Computed values

Calculations on NaLaTi2O6 (sodium lanthanum titanate) (I-42m, #121) with DFT (PBEsol) (remark: doubtful) yield a hole mass (harmonic mean over directions) of 1.943 m_e.
Calculations on Zn4MgS5 (R3m, #160) with DFT (PBEsol) yield a hole mass (harmonic mean over directions) of 0.463 m_e.
Calculations on GeSi2O6 (C2, #5) (under uniaxial strain of -2% in the [100] direction) with DFT (PBEsol) (remark: doubtful) yield a hole mass (harmonic mean over directions) of 3.617 m_e.
Calculations on a 2D slab of ZrHfP2F2 with DFT (PBE) yield a hole mass (harmonic mean over directions) of 0.592 m_e.
With GFN1-xTB (tight binding), we obtain for α-silicon nitride (under +5.4% shear between [0001] and [1-100]) (remark: doubtful) a hole mass (harmonic mean over directions) of 2.538 m_e.
Calculations on Zn2SeTe (P3m1) with DFT (PBEsol) yield a hole mass (harmonic mean over directions) of 0.205 m_e.
Calculations on Al2GaP3 (I-4m2, #119) (+2% (100) biaxial strain) with DFT-LDA yield a hole mass (harmonic mean over directions) of 0.293 m_e, an energy relative to the unstrained cell of 9.060 meV/atom and a mean in-plane stress, positive in tension of 3.574 GPa.
With DFT (PBE), we obtain for AgLiH2O2 (Pma2, #28) (remark: doubtful) a hole mass (harmonic mean over directions) of 1.477 m_e.